{"compound": "NbWS3Se", "space_group": "P3m1", "system": "-1% uniaxial strain along [11-20]", "method": "PBE+D3(BJ)", "cell parameter a [Å]": 3.258, "cell parameter along the c axis [Å]": 12.14, "ρ_calc [g/cm³]": 6.765, "mean distance to the closest neighbouring atom [Å]": 2.453, "min. Nb–1NN distance [Å]": 2.452, "longest center-to-vertex distance in the Nb coordination polyhedron [Å]": 2.461}
{"compound": "Au5Ag2", "space_group": "R-3m", "method": "PET-OMAD-S (machine-learned potential)", "cell volume per atom [Å^3/atom]": 16.8}
{"compound": "hexagonal WC", "space_group": "P-6m2", "method": "rSCAN", "enthalpy of formation [eV/atom]": -0.23, "lab value": "formation enthalpy -41 kJ/mol (298 K)"}
{"compound": "ordered W0.5Mo0.5", "space_group": "No. 65", "system": "+1.5% uniaxial strain along [001]", "method": "DFT-LDA", "mean density of states in a window of roughly ±0.2 eV centred on EF [states/eV per atom]": 0.538, "average vF [10⁵ m/s]": 8.063}
{"compound": "SnHfS2Se2", "space_group": "No. 156", "method": "PBE+D3(BJ)", "enthalpy of formation [eV/atom]": -0.97}
{"compound": "In2CuAg", "space_group": "No. 156", "method": "DFT-LDA", "mean density of states in a window of roughly ±0.2 eV centred on EF [states/eV per atom]": 0.357, "average vF [10⁵ m/s]": 9.024}
{"compound": "Zn3CdMgS5", "space_group": "No. 160", "method": "PW91", "cell volume per atom [Å^3/atom]": 22.2}
{"compound": "AuSn8Sb", "space_group": "C222", "method": "PET-OMAD-S (machine-learned potential)", "enthalpy of formation [eV/atom]": -0.01}
{"compound": "HCoSe2", "space_group": "No. 63", "system": "at 5 GPa", "method": "r2SCAN meta-GGA", "cell parameter a [Å]": 3.500, "b [Å]": 15.19, "cell parameter along the c axis [Å]": 4.692, "ρ_calc [g/cm³]": 5.803, "mean distance to the closest neighbouring atom [Å]": 2.027, "min. H–1NN distance [Å]": 1.720}
{"compound": "AlIn2P2As", "space_group": "No. 156", "system": "+1.5% biaxial strain in the (0001) plane", "method": "DFT-LDA", "effective mass of electrons [mₑ]": 0.05}
{"compound": "In3ScO6", "space_group": "No. 155", "system": "R32 order with 50% unlike pairs", "method": "DFT (PBEsol)", "remark": "doubtful", "hole effective mass (harmonic mean over directions) [mₑ]": 2.218}
{"compound": "ordered In0.6Al0.4Sb", "space_group": "No. 5", "method": "r2SCAN meta-GGA", "ρ_calc [g/cm³]": 5.108, "mean distance to the closest neighbouring atom [Å]": 2.724, "cell parameter a [Å]": 14.29, "b [Å]": 6.402, "cell parameter along the c axis [Å]": 10.11, "lattice parameter β (conventional cell) [deg]": 134.9}
{"compound": "NiCo3Fe2", "space_group": "No. 156", "system": "+3% biaxial strain in the (11-20) plane", "method": "MACE-MPA-0 (machine-learned potential)", "E_strain [meV/atom]": 19.62, "mean in-plane stress σ∥ (positive = tensile) [GPa]": 9.024}
{"compound": "Ag4NaSb2", "space_group": "No. 166", "method": "DFT (PBEsol)", "enthalpy of formation [eV/atom]": -0.08}
{"compound": "Si8C7Ge", "space_group": "No. 6", "system": "+2.25% uniaxial strain along [001]", "method": "PBE+D3", "mean density of states in a window of roughly ±0.4 eV centred on EF [states/eV per atom]": 0.087}
{"compound": "hexagonal mercury oxide", "system": "-0.75% uniaxial strain along [1-100]", "method": "r2SCAN+D3(BJ)-ATM", "E_strain [meV/atom]": 0.113, "tension-positive uniaxial stress [GPa]": -0.294}